According to CCSD(T)//ωB97X-D3(BJ), gas-phase HfH2 fragmenting into HfH and atomic hydrogen (remark: not checked against measurements) has a BDE at 0 K of 2.83 eV.

At the B2GP-PLYP-D3(BJ)//ωB97X-D3(BJ) level, the gas-phase dissociation Se(vinyl) → Se + C2H3 (remark: not checked against measurements) shows a BDE at 0 K of 3.16 eV.

According to B2GP-PLYP-D3(BJ)//ωB97X-D3(BJ), the gas-phase dissociation AlMe2(OAc) → AlMe(OAc) + CH3 (remark: not checked against measurements) has a BDE at 0 K of 3.63 eV.

According to B2GP-PLYP-D3(BJ)//ωB97X-D3(BJ), the gas-phase dissociation IrMeF3 → IrMeF2 + F (remark: not checked against measurements; a ground state's spin is unsure) has a BDE at 0 K of 2.64 eV.